Calculations on Si(111) slab with Br surface coverage of 10.4 atoms per square nanometre, built from the bare (2×2) surface with adatoms and rest atoms (1.53 nm² surface cell) with r²SCAN+rVV10 (remark: a rebuilt layer, which a real surface needn't reach; from a provisional projection) yield a mean ICOHP of the intact back bonds to Si before the modification (lifted surface Si bonded to 1 Br of the added atoms) of -4.29 eV and a mean ICOHP of the intact back bonds to Si after the modification (lifted surface Si bonded to 1 Br of the added atoms) of -4.82 eV.
With r²SCAN+rVV10, we obtain for 4H-SiC(000$\bar{1}$) with one H per top C atom, after an uptake of 1.0 HF nm⁻² (0.98 nm² surface cell) (remark: a rebuilt layer, which a real surface needn't reach; from a provisional projection; on the hexagonally stacked one of this polytype's two terraces) a mean ICOHP of the intact back bonds to Si before the modification (surface C bonded to 1 H of the added atoms) of -7.20 eV and a mean ICOHP of the intact back bonds to Si after the modification (surface C bonded to 1 H of the added atoms) of -7.36 eV.
Calculations on initially clean NiSi(010) (Pnma setting, b the shortest axis) after adsorption of 0.9 N/nm² (1.13 nm² surface cell) with r²SCAN+rVV10 (remark: a rebuilt layer, which a real surface needn't reach; from a provisional projection; the starting surface has a lower form) yield a mean ICOHP of the intact back bonds to Si before the modification (surface Ni bonded to 1 N of the added atoms) of -1.94 eV and a mean ICOHP of the intact back bonds to Si after the modification (surface Ni bonded to 1 N of the added atoms) of -1.87 eV.
With r²SCAN+rVV10, we obtain for a rearranged amorphous SiO$_{2}$ surface with free OH at an adsorbed HF coverage of 1.4 nm⁻² (1.45 nm² surface cell) (remark: a rebuilt layer, which a real surface needn't reach; from a provisional projection; one patch of a glass that a learned potential made) a mean ICOHP of the intact back bonds to Si before the modification (surface O bonded to 1 H of the added atoms) of -8.95 eV and a mean ICOHP of the intact back bonds to Si after the modification (surface O bonded to 1 H of the added atoms) of -9.34 eV.